Calculated properties

A gain peak (mostly the umbrella of CH3 bonded to Si) in the infrared difference spectrum (after less before, reacting groups only, field normal to the surface, 20 cm-1 line width) of the step O-H* + SiMe3(NC4H8) → O-SiMe2(NC4H8)* + CH4 on α-cristobalite SiO2(101) surface with 4.9 single silanol groups per nm² (computational cell 1.6 nm² in area) was studied in r²SCAN+rVV10 (remark: such values missed their lab check in r2SCAN+rVV10; the product may have lower forms), where its harmonic wavenumber equals 1270 cm-1.